Simulation summary

compound & symmetry & case & theory & lattice heat conductivity [W m-1 K-1] & lattice thermal conductivity κ$_l$ in the absence of isotopic disorder [W m-1 K-1] & lattice contribution to the thermal conductivity with 100 nm grains [W m-1 K-1] & lattice thermal diffusivity α$_L$ [mm²/s] & constant-volume volumetric heat capacity ρc_v [MJ/(m³ K)] & anharmonic phonon linewidth as a percentage of phonon frequency (weighted by heat capacity) \\
\hline
YBO$_3$ & Cmcm & at 600 K & r2SCAN & 4.1 & 4.1 & 3.2 & 1.3 & 3.26 & 3.5 \\